r2SCANh gives CsRb₂Na₃P₂ (space group R3̄m) (on the lattice of CsRb2Na3As2) a calculated smallest direct gap of 1.026 eV.
DFT (r2SCAN) predicts that ZrIrBi (space group F4̄3m) has a calculated smallest direct gap of 0.553 eV.
optB86b-vdW predicts that Lu₄InGaN₆ (space group P2/m) has a calculated smallest direct gap of 1.033 eV.
hybrid DFT (HSE06) predicts that MgCd₃SeTe₃ (space group R3m) has a calculated smallest direct gap of 1.651 eV.
DD-r2SCANH gives GaAlN2 (space group Cm) (+1.5% uniaxial strain along [100]) a calculated smallest direct gap of 4.932 eV.
evGW@r2SCAN predicts that ordered AgBr₀.₅I₀.₅ (space group P4₂cm) has a calculated smallest direct gap of 3.925 eV.
SCAN0 predicts that Cs₂TlCl₃ (space group Immm) (+1.5% biaxial strain in the (001) plane, other dimensions held) has a calculated smallest direct gap of 6.082 eV.
vdW-DF3-opt1 predicts that Sn₄TiS₄Se₆ (space group P3m1) (+2.25% biaxial strain in the (0001) plane, other dimensions held) has a calculated smallest direct gap of 0.360 eV.
hybrid DFT (HSE06) gives Y₃Si₂N₃O₄ (space group I4̄m2) (on the lattice of La3Si2N3O4) a calculated smallest direct gap of 3.272 eV.
DFT (LDA) gives Bi₄As₂S₃ (space group P3̄m1) a calculated smallest direct gap of 0.301 eV.
hybrid DFT (HSE06) gives ordered In₀.₇₅Al₀.₂₅As (space group P4̄m2) a calculated smallest direct gap of 0.929 eV.
hybrid DFT (HSE06) predicts that BaHBrCl (space group Pm) (+0.5% biaxial strain in the (001) plane) has a calculated smallest direct gap of 6.293 eV.
HSE03 gives IrAsTe (space group Pmn2₁) a calculated smallest direct gap of 1.724 eV.
DFT-PBEsol predicts that MgSc₂HfO₆ (space group R3) has a calculated smallest direct gap of 4.619 eV.
hybrid DFT (HSE06) gives SiS (space group Cmc2₁) a calculated smallest direct gap of 0.947 eV.
SOGGA predicts that ScAl3N4 (space group Amm2) (-1.6% uniaxial strain along [010]) has a calculated smallest direct gap of 3.047 eV.
HSE06+D3(BJ) gives MgBiSbF₁₂ (space group P1) (+3% biaxial strain in the (001) plane) a calculated smallest direct gap of 5.264 eV, an energy relative to the unstrained cell of 4.009 meV/atom and a mean in-plane stress, positive in tension of 1.492 GPa.
HISS gives ilmenite-type ZnTiO₃ a calculated smallest direct gap of 5.699 eV. In the lab, it shows a band gap of 3.1 eV.
TM predicts that LaInSeS (space group Pm) (on the lattice of LaAlSeS) (remark: doubtful: the gap is so narrow that the bands may be crossed or inverted) has a calculated smallest direct gap of 1.105 eV.
sX-LDA gives Rb₂AuBr (space group R3m) a calculated smallest direct gap of 2.921 eV.
DD-RSH-CAM gives B1 CaO (-3% biaxial strain in the (111) plane, other dimensions held) a calculated smallest direct gap of 7.324 eV. In experiments on unstrained CaO (NaCl structure, Fm-3m), the smallest direct gap is 6.88 eV (2 K, at X).
hybrid DFT (HSE06) predicts that BaSrSn (space group F4̄3m) has a calculated smallest direct gap of 0.726 eV.
DFT (LDA) gives Ga₅AlP₄As₂ (space group P3m1) (-1% uniaxial strain along [11-20]) a calculated smallest direct gap of 0.833 eV.
M05-2X predicts that CsNaMg2Bi2 (space group P4mm) has a calculated smallest direct gap of 2.776 eV.